Calculations on Sc3IrZn2 (P4/mmm) with PET-OMat-S (machine-learned potential) yield an isotropic shear modulus μ (Hill approximation) of 41.88 GPa, an aggregate Young's modulus Y (VRH) of 109.3 GPa, a C11 of 123.3 GPa, a C12 of 84.35 GPa, a C13 of 76.56 GPa and a C33 of 117.3 GPa.
Calculations on Ba5As2OSe (P4/mmm) with MACE-MPA-0 (machine-learned potential) yield an isotropic shear modulus μ (Hill approximation) of 20.34 GPa, an aggregate Young's modulus Y (VRH) of 51.58 GPa, a C11 of 75.98 GPa, a C12 of 15.80 GPa, a C13 of 19.39 GPa and a C33 of 72.20 GPa.